We ran GLLB-SC on orthorhombic SnSiO4 in Pmma, #51 (at 6 gigapascals) (remark: doubtful) and found that its hole effective mass (harmonic mean over directions) is 1.606 m_e.

When Ba2ZrTiO6 in P4/mmm is calculated with GGA-PBEsol (remark: doubtful), the hole effective mass (harmonic mean over directions) is 1.210 m_e.

We ran MS2 on CsPbClBr2 in P4/mmm and found that its hole effective mass (harmonic mean over directions) is 0.134 m_e.

We ran PBE+rVV10L on monoclinic SnSi4Ge5 in Cm, #8 (+0.8% strain applied along the [001] axis) (remark: doubtful: the gap is so narrow that the bands may be inverted) and found that its hole effective mass (harmonic mean over directions) is 0.114 m_e.

When Y2ScIn3N6 in C2 (+0.8% uniaxial strain along [001]) is calculated with r²SCAN (remark: doubtful), the hole effective mass (harmonic mean over directions) is 0.834 m_e.

When tetragonal Sr2PbTiO6 in P4/mmm, #123 is calculated with mBJ (remark: doubtful), the hole effective mass (harmonic mean over directions) is 0.552 m_e.

We ran GFN1-xTB (tight binding) on monoclinic GeSi11 in C2, #5 ([100], [010] shear strain component = +2.25%) and found that its hole effective mass (harmonic mean over directions) is 0.305 m_e, its E(ε) − E(0) is 1.971 meV per atom and its tangential stress is 1.264 GPa.

We ran GGA-PBEsol on Sn2GeSiO8 in C2 (-1.5% biaxial strain in the (001) plane) (remark: doubtful) and found that its hole effective mass (harmonic mean over directions) is 6.155 m_e.

We ran r2SCAN+rVV10 on tetragonal TaOCl3 in P4_2/mnm, #136 (at 1.5 gigapascals) and found that its hole effective mass (harmonic mean over directions) is 1.433 m_e.

We ran LDA on Sn4S3Se in Imm2 (on the lattice of Pb4S3Se) and found that its hole effective mass (harmonic mean over directions) is 0.146 m_e.

We ran vdW-DF-cx on SiGe5N8 in Pm (remark: doubtful) and found that its hole effective mass (harmonic mean over directions) is 8.297 m_e.

When orthorhombic CdHgZnTe3 in Imm2, #44 is calculated with PW91, the hole effective mass (harmonic mean over directions) is 0.094 m_e.

When monoclinic Ta2O5 in Cm, #8 is calculated with WC, the hole effective mass (harmonic mean over directions) is 2.194 m_e.

We ran PBE+D3(BJ) on trigonal As2O3 in P-3m1, #164 and found that its hole effective mass (harmonic mean over directions) is 0.946 m_e.

When orthorhombic LaTaN2O in Fmmm, #69 is calculated with GGA-PBE (remark: doubtful), the hole effective mass (harmonic mean over directions) is 2.849 m_e.

When tetragonal KLaZr2Se6 in P4/mmm, #123 is calculated with r²SCAN (remark: doubtful: the gap is so narrow that the bands may be inverted), the hole effective mass (harmonic mean over directions) is 0.605 m_e.

When rhombohedral InGaO3 in R32, #155 is calculated with GGA-PBEsol (remark: doubtful), the hole effective mass (harmonic mean over directions) is 2.447 m_e.

We ran rev-vdW-DF2 on monoclinic InCrBr3 in P2_1/c, #14 (-1.5% (001) biaxial strain) (remark: doubtful: the gap is so narrow that the bands may be inverted) and found that its hole effective mass (harmonic mean over directions) is 1.525 m_e.

When Zr2SnSiO8 in I-4m2 (-1% biaxial strain in the (001) plane) is calculated with GGA-PBE (remark: doubtful), the hole effective mass (harmonic mean over directions) is 3.323 m_e.

We ran GGA-PBE on Ga2AlPAs2 in Cm and found that its hole effective mass (harmonic mean over directions) is 0.185 m_e.

We ran r²SCAN on tetragonal LaYSc2O6 in P4/mmm, #123 and found that its hole effective mass (harmonic mean over directions) is 0.727 m_e.

We ran GGA-PBEsol on orthorhombic InAl5P2As4 in Pmm2, #25 (+2.4% (010) biaxial strain) and found that its hole effective mass (harmonic mean over directions) is 0.222 m_e, its E(ε) − E(0) is 11.76 meV per atom and its direction-averaged in-plane stress σip (positive for tension) is 3.410 GPa.

When monoclinic LaScTa2O8 in Cm, #8 (+1% strain applied along the [100] axis) is calculated with BLYP (remark: doubtful), the hole effective mass (harmonic mean over directions) is 4.572 m_e.

When Ba2TiSnO6 in P4/mmm (+2% uniaxial strain along [001], other dimensions held) is calculated with r²SCAN (remark: doubtful), the hole effective mass (harmonic mean over directions) is 1.178 m_e.